First-principles data

Task: estimate the r²SCAN+rVV10 result for ScZr2Bi (I-4).
Answer: atomic volume 24.1 Å^3/atom

Task: estimate the r2SCAN result for Mg2Ag5Al (Pbam).
Answer: magnetization M 0.00 μ_B/atom

Q: What does r²SCAN+rVV10 give for Na2Y2B2TeO10 (P21/c)?
A: The ρ is 4.36 g/cm^3, the E_compound − E_competing phases is -16 meV/atom and the cohesive energy is 5.90 eV/atom.
In the lab, it shows a density of 4.339 g/cm³ (calculated from X-ray cell, X-ray diffraction).

Task: estimate the r2SCAN result for Zr2TiN (C2221).
Answer: G-modulus 59 GPa and Young's modulus E 156 GPa

Q: What does r²SCAN+rVV10 give for Ta6Nb(11-20) surface (R-3)?
A: The work function Φ is 4.19 eV.

Q: What does a learned potential give for Ga2GeTe (I-42d) (pair: Ge Te)?
A: The lowest energy to swap two atoms with a machine-learned force field (MLFF-optimized cells, not reoptimized by DFT) is 0.63 eV and the MLIP energy of the most stable alternative ordering relative to the crystal (smallest cells, or any cell if clearly below the crystal, relaxed with the MLIP but not DFT) is 8 meV/atom.

Task: estimate the r2SCAN result for Hf3Cu4Si4 (Immm).
Answer: ρ 9.38 g/cm^3, E_compound − E_competing phases 2 meV/atom, cohesive energy 5.38 eV/atom and Fermi-level density of states 0.40 per eV per atom

Task: estimate the the study of a defect (r²SCAN, against HSE06's band edges) result for Cl at an interstitial site (Cl_i) in InAsS4 (I-4).
Answer: defect formation energy for a midgap Fermi level, minimized over the allowed atomic chemical potentials 1.92 eV and interstitial E_f at E_F = E_g/2 (elemental chemical potential) 0.68 eV

Task: estimate the PBEsol result for Zn16Se15Br (Cm).
Answer: ρ 5.24 g/cm^3, E_compound − E_competing phases 55 meV/atom and Fermi-level density of states 0.12 per eV per atom

Q: What does r²SCAN+rVV10 give for the (20-1) surface of Y5SnTe5 (C2/m)?
A: The surface energy γ is 0.64 J m-2.

Task: estimate the r²SCAN+U+rVV10 result for VMoO2 (Pc).
Answer: formation energy per atom -1.75 eV/atom

Q: What does r²SCAN+rVV10 give for the (010) surface of As2TeSe2 (P21/c)?
A: The ionization energy is 5.24 eV.

Q: What does G0W0@r²SCAN give for Al8SiO14 (Pmc21)?
A: The theoretical E_g^G₀W₀ is 6.85 eV.

Q: What does r2SCAN give for Ho3Cu2Ga3 (Cmcm)?
A: The formation energy per atom is -0.62 eV/atom.

Q: What does r²SCAN+rVV10 give for MgCdSi2As4(101) surface (I-4)?
A: The surface energy γ is 0.95 J m-2.

Task: estimate the HSE06 result for K2NaGaAs2 (Ibam).
Answer: theoretical E_g^dir 1.70 eV

Q: What does r²SCAN+rVV10 give for the (121) surface of YInO3 (Pnma) (remark: about 0.8 eV less on a face of like energy)?
A: The depth of the valence band maximum below the vacuum level in semilocal DFT is 6.80 eV and the depth of the conduction band minimum below the vacuum level in semilocal DFT is 3.35 eV.

Q: What does G0W0@r²SCAN give for bixbyite In2O3 (start: r²SCAN)?
A: The smallest vertical quasi-particle gap at the G₀W₀ level with an r²SCAN reference is 2.90 eV and the difference between the direct and fundamental band gaps (G0W0 from r2SCAN) is 0.00 eV.
As measured, In2O3 (Ia-3) has a band gap of 2.8 eV (cubic).

Task: estimate the the study of a defect (r²SCAN, against HSE06's band edges) result for a Mn atom occupying a Zr lattice site (MnZr) in Pb8Zr5Ti3O24 (Pm).
Answer: defect formation energy for a midgap Fermi level, minimized over the allowed atomic chemical potentials 0.27 eV

Q: What does r2SCAN give for Nb3Mo(221) surface (Pm-3n)?
A: The work function Φ is 3.80 eV.

Task: estimate the r2SCAN result for Mn2CoAl2B2(101) surface (Cmmm).
Answer: work function Φ 4.78 eV

Task: estimate the r²SCAN, against HSE06's band edges result for a Co atom occupying a Ge lattice site (CoGe) in Sn3GeO5 (P21).
Answer: defect donor level below the conduction band edge 2.04 eV, acceptor energy level E_A measured from the top of the valence band 0.28 eV and deepest defect level measured from the nearest band edge 0.59 eV

Task: estimate the r2SCAN result for ZrNb3C4 (Pm-3m).
Answer: magnetization M 0.00 μ_B/atom

Task: estimate the r2SCAN result for Fe3Co3Si2 (R3m).
Answer: B_0 241 GPa